First-principles data

| Compound | Space group | Case | Theory | Refractive index at 589 nm (for photon energies below the direct gap) | Double refraction at 589 nm (if that is longer than the direct-gap wavelength) |
|---|---|---|---|---|---|
| HfAsO₄Cl | No. 129 | gap: HSE06, wavelength: 589, thickness: 500 | r2SCAN with independent particles and HSE06's gap, at 589 nm | 1.80 | 0.043 |
| Ni₇O₈ | No. 225 | gap: HSE06, wavelength: 589, thickness: 500 | r2SCAN+U with independent particles and HSE06's gap, at 589 nm | 2.51 | 0.001 |
| t-HfO₂ | - | gap: HSE06, wavelength: 589, thickness: 500 | r2SCAN with independent particles and HSE06's gap, at 589 nm | 2.14 | 0.094 |
| FeO | No. 12 | gap: HSE06, wavelength: 589, thickness: 500 | r2SCAN+U with independent particles and HSE06's gap, at 589 nm | 1.86 | 0.132 |
| NbLuBa₂O₆ | No. 12 | gap: HSE06, wavelength: 589, thickness: 500 | r2SCAN with independent particles and HSE06's gap, at 589 nm | 2.12 | 0.001 |
| InAgRb₂Cl₆ double perovskite | - | gap: HSE06, wavelength: 589, thickness: 500 | r2SCAN+rVV10 with independent particles and HSE06's gap, at 589 nm | 1.87 | 0.000 |
| VMnKO₄ | No. 150 | gap: HSE06, wavelength: 589, thickness: 500 | r2SCAN+U with independent particles and HSE06's gap, at 589 nm | 1.93 | 0.027 |
| Li₃Na₂B₅O₁₀ | No. 14 | gap: HSE06, wavelength: 589, thickness: 500 | r2SCAN with independent particles and HSE06's gap, at 589 nm | 1.57 | 0.111 |
| K2LiTlCl6 | Fm-3m | gap: HSE06, wavelength: 589, thickness: 500 | r2SCAN+rVV10 with independent particles and HSE06's gap, at 589 nm | 1.83 | 0.000 |
| Na2Si2S5 | Cmcm | gap: HSE06, wavelength: 589, thickness: 500 | r2SCAN with independent particles and HSE06's gap, at 589 nm | 2.10 | 0.028 |
| LuUO4 | P4/mbm | gap: HSE06, wavelength: 589, thickness: 500 | r2SCAN with independent particles and HSE06's gap, at 589 nm | 2.30 | 0.166 |
| ZrSrF₆ | No. 67 | gap: HSE06, wavelength: 589, thickness: 500 | r2SCAN with independent particles and HSE06's gap, at 589 nm | 1.54 | 0.021 |
| BaSi₆ON₈ | No. 58 | gap: G0W0, wavelength: 589, thickness: 500 | r2SCAN with independent particles and G0W0's gap, at 589 nm | 1.92 | 0.018 |